1. a shorted capacitor of polar (Pca21) HfO2 (111) between Ru(0001) electrodes, 6 cation planes thick, hcp Ru strained to fit the film, abrupt single-domain model, polarization counted from cubic fluorite, with 1/2 O removed and 1/2 N added for each outermost cation at its top interface, polarized toward the top interface: PBEsol with a finer k-mesh on r2SCAN+rVV10 geometries (remark: not checked against measurements; includes any change in the interface's reconstruction) energy change from the stoichiometric interface (relative to O2 and N2 at 0 K, uncorrected) 1.75 eV per O replaced
2. short-circuited TiN(111)/HfO₂(001)/TiN(111) capacitor with a polar Pca2_1 film and Ti-terminated electrodes, 8 cation planes thick, rock-salt TiN strained to fit the film, abrupt single-domain model, polarization counted from cubic fluorite, with 1/2 O removed and 1/2 N added for each outermost cation at its top interface, polarized toward the top interface: spin-polarized r2SCAN+rVV10 on geometries relaxed without spin (remark: not checked against measurements; includes any change in the interface's reconstruction) energy change from the stoichiometric interface (relative to O2 and N2 at 0 K, uncorrected) 1.77 eV per O replaced
3. a shorted capacitor of polar (Pca21) Hf0.5Zr0.5O2 (001) between Ti-ended TiN(111) electrodes, 8 cation planes thick, ordered alloy, rock-salt TiN strained to fit the film, abrupt single-domain model, polarization counted from cubic fluorite, with 1/2 O removed and 1/2 N added for each outermost cation at its top interface, polarized away from the top interface: spin-polarized r2SCAN+rVV10 on geometries relaxed without spin (remark: not checked against measurements; the film became distorted at an interface; the reference film became distorted at an interface; includes any change in the interface's reconstruction) energy change from the stoichiometric interface (relative to O2 and N2 at 0 K, uncorrected) 2.01 eV per O replaced